DFT results

Task: estimate the r2SCAN+D3(BJ) result for Al1 As2 Ga1 O8 [No. 119].
Answer: volume 10.0 Å^3/atom

Task: estimate the PBEsol result for Mo1 N2 V1 [No. 58].
Answer: D_calc 7.947 g/cm³, mean nearest-neighbour (NN) spacing 2.088 Å, lattice parameter a 4.811 Å, lattice constant b 5.463 Å, c-axis lattice parameter 2.781 Å and average nearest-neighbor distance at the 6-coordinate V site 2.101 Å

Q: What does PBEsol give for Ta2WCu [Fm-3m]?
A: The lowest optical-branch frequency at the BZ center (negative for an imaginary mode) is 132.8 cm^-1.

Q: What does TASK give for Al7 As2 P2 Sb3 [No. 160]?
A: The computed band gap Eg is 1.29 eV.